According to TASK on r2SCAN geometries, the F-43m InAs host with calcium incorporated at 3.12% of the indium lattice positions (5.6×10²⁰ cm⁻³) (neutral dopants in a periodic supercell, lattice constants fixed at the undoped r2SCAN+rVV10 values, without SOC) (remark: the same calculation in HSE06 missed its lab check) has a computed E_g(charged) − E_g(neutral) for the undoped host with as many holes in jellium of 0.012 eV, an increase in the optical gap ΔE_g,opt (undoped host, equal hole density in jellium) of 0.376 eV, an optical mass of the pristine host at the same hole density with compensating jellium of 0.462 m0 and a bare plasma energy of the undoped host with the same number of holes in jellium of 1.29 eV.
At the HSE06 on r2SCAN geometries level, an O atom (bonded to 1 In, 1 Ga and 1 Zn at 1.83 to 2.00 Å) in In-Ga-Zn oxide (amorphous, 1:4:1 metal atomic ratio) (undefected host, quenched structure no. 7) (remark: such values missed their lab check; a learned potential made the glass) shows a C_Q (e²qQ/h) of ¹⁷O of 5.93 MHz.
According to DD-PBE0 on HSE06 geometries, Ca on Hf's site next to Nb on Hf's site in monoclinic HfO2 in P21/c (charge -2, spin 1/2, about C1 symmetry, nucleus: Hf with 7 O at 2.04 to 2.24 Å, 3.59 Å from the atom with the most spin) (remark: hardly checked against measurements for such a metal; the isotropic part lacks core polarization) has an A_iso(¹⁷⁷Hf) of 5.25 MHz and a dipolar ¹⁷⁷Hf hyperfine coupling constant T (A∥ = a_iso + 2T) of 0.25 MHz.
According to optB88-vdW//rev-vdW-DF2, the reaction Ti(CH3)2Cp2* → Ti(CH2)(CH3)Cp2* + H* on Si-terminated C54-TiSi2(111) precovered with 5.5 I per nm² (slab area 1.82 × 10⁻¹⁴ cm² per cell) (remark: the same calculation in rev-vdW-DF2 missed its lab check on clean surfaces' barriers; the surface itself rearranges; the layer rearranges into a higher form than its reference, and a lower one may exist) has a reaction barrier measured from the adsorbed reactant of 1.50 eV.
At the r2SCAN+rVV10 level, the band of the bend of CH bonded to two C and W (mixed with the C-C stretch of CH bonded to two C and W; the 7th highest in wavenumber of 7 such; 3 modes per cell) at the reacting site after the step aniline → NHPh* + H* (aniline dissociates at a bond to H) on pristine W(110) (computational cell 1.1 nm² in area) (remark: the product may have lower forms) shows a relative contribution of the named vibration to the band of 64 %.
According to HSE06 ΔSCF on r2SCAN geometries, an In atom (neighbours O at 2.12, 2.15, 2.18, 2.26 and 2.34 Å; H at 1.90 Å; nearest metal In at 3.22 Å; 1.9 Å from the defect) at two interstitial H from a split H2 (charge 0; as one H on metal and a hydroxyl; the metals nearest to either H are In at 1.9 Å, In at 2.4 Å, Ga at 2.4 Å, In at 2.5 Å and In at 2.9 Å) in amorphous In-Ga oxide (In:Ga = 3:1) (remark: not checked against measurements; a learned potential made the glass) has an In 3d BE shift vs. mean In BE of the defect-free film of -0.08 eV.
At the PW6B95-D3(BJ)//ωB97X-D3(BJ) level, the gas-phase protolysis Si(OCH3)4 + N2H4 → Si(NHNH2)(OCH3)3 + CH3OH shows a Δ_rH(298 K) of 49.7 kJ/mol.
According to r2SCAN+rVV10, the etch step *RuCl + *Cl → RuCl2(g) (the Ru is an adatom, and takes Cl from the terrace) on RuAl(110) with 1.0 Cl per nm² on its terrace (1.00 nm² cell) (remark: its electronic state is in doubt; r2SCAN+rVV10's magnetism here may be an artefact; the open-shell product is less sure) has a ZPE correction to the reaction energy with products fully separated of -0.04 eV.
At the PBEsol ΔSCF on HSE06 geometries level, an O atom (bonded to 3 Al at 1.76 to 1.81 Å; 3.2 Å from the defect's centre; 0.3 Å into the amorphous Al2O3 from the interface) at interstitial H (charge +1; 1.5 Å into the amorphous SiO2 from the interface) in a stack of non-crystalline Al₂O₃ layer over a non-crystalline SiO₂ underlayer (remark: atoms' shifts narrowly missed their lab check; one small model of the interface; includes a wider rearrangement of the stack) shows a final-state (screening) contribution to the O 1s binding energy shift relative to the same atom in the defect-free structure of 0.03 eV.
At the r2SCAN ΔSCF on r2SCAN+rVV10 geometries level, a surface O atom (bonded to 4 Mg, and to Sn of the adsorbate; 0.4 Å above the adsorbate-free surface's top heavy atom) beside intact adsorbed Sn(NMe2)4 on bare MgO(100) (coverage 0.71 per nm²) (remark: its lab check passed, but had no case like this) shows a binding energy E_b of the oxygen 1s level with respect to the vacuum level of the surface without adsorbates (calibrated to one measured line) of 534.11 eV, a binding energy offset of the oxygen 1s photoemission peak from the substrate's own peak of 0.24 eV, an initial-state O 1s chemical shift referenced to the substrate signal of 0.91 eV and a final-state contribution to the O 1s core-level shift relative to the substrate peak of -0.67 eV.
At the r2SCAN level, a Zn atom (bonded to 4 O; 3.30 Å from the defect) at an O vacancy holding two H (charge +2; as one H on metal and a hydroxyl; the missing O was bonded to 1 In and 3 Zn; nearest metals Zn at 1.9 Å, Zn at 2.0 Å, In at 2.2 Å, Zn at 2.2 Å and Zn at 2.8 Å) in amorphous In-Zn oxide (In:Zn = 1:2) (remark: not checked against measurements; a learned potential made the glass; without the cell's charged background, about 0.2 eV higher per unit of positive charge; with the core hole its sign may differ) shows an initial-state Zn 1s core-level binding energy shift relative to the Zn average in the defect-free film of 0.17 eV and a Zn 1s BE shift (initial state only, same atom, defective minus pristine) of 0.14 eV.
At the r2SCAN level, polar orthorhombic (Pca21) Hf0.5Zr0.5O2 with Mg on 6.25% of the cation sites and W on 6.25% of the cation sites (stress-free, one quasi-random Hf14Zr14Mg2W2O64 cell) (remark: not checked against measurements) shows a Hill-averaged bulk modulus of 186 GPa and a VRH shear modulus of 101 GPa.
According to harmonic transition-state theory on rev-vdW-DF2, the reaction Ru(Me-amd)2(CO)2* → Ru(CH3NC(CH3)NCH2)(Me-amd)(CO)2* + H* on Ru(10-15) precovered with 10.6 B per nm² (1.69 nm² cell, Me-amd: N,N'-dimethylacetamidinate) (remark: this method missed its lab check on clean surfaces' barriers; the surface itself rearranges; a bond is so stretched that an adsorbate may be little more than its pieces; the barrier may be far too high, as the path may not begin at the reactant's lowest pose; the search may have missed a lower arrangement of the layer; may be too fast, as any rise to the separated fragments isn't counted) has a log10 of the forward rate constant in s⁻¹ at 200 °C of 5.9, a log10 of the forward rate constant in s⁻¹ at 300 °C of 6.9 and a log10 of the forward rate constant in s⁻¹ at 400 °C of 7.7.
According to optB88-vdW on rev-vdW-DF2 geometries, an ordered monolayer of the alcohol C12H26O (R-OH → RO* + H*, R = dodecyl, H* on a surface anion) on bare ZnO(101̄0) in the wurtzite structure (grafting density 3.98 molecules/nm², 2 per simulation cell) (remark: this kind of calculation missed its lab check; such changes were mostly too negative; protons moved, so the layer isn't quite the equation's product) has a work function shift relative to the uncoated surface, from the vacuum potential step in the absence of band bending of -0.99 eV.
At the HSE06-D3(BJ)//r2SCAN+rVV10 level, the reaction O-Zr(NMe2)3* → O-ZrH(NMe2)2* + MeN=CH2 (β-hydride elimination; following O-H* + Zr(NMe2)4 → O-Zr(NMe2)3* + HNMe2; the grafted Zr is bonded to two O of the surface) on monoclinic ZrO₂(1̄11) bearing 4.5 bridging OH per nm² (hydroxylated) (simulation box cross-sectional area: 1.33 nm2) shows a computed thin-slab band gap including surface states before the reaction of 4.12 eV, a position of the slab's highest filled level on the vacuum scale prior to the reaction step of -5.58 eV, a position of the initial slab's lowest empty electronic state relative to E_vac of -1.46 eV, a computed band gap of the thin slab at the transition state (surface states included) of 4.25 eV, a computed energy gap of the reacted thin slab including surface states once any gaseous product has left of 4.50 eV and an ε_HOMO of the product slab relative to the vacuum level after removal of any volatile product of -6.56 eV.
According to rev-vdW-DF2 with HSE06 band edges, interstitial Co in ZrSiO4 in I41/amd (with the pure elements as reservoirs) (remark: a lower state may be missing; not checked against measurements) has a formation energy for E_F in the middle of the band gap of 3.14 eV and a favored charge state for the Fermi level at the gap center of 1 e.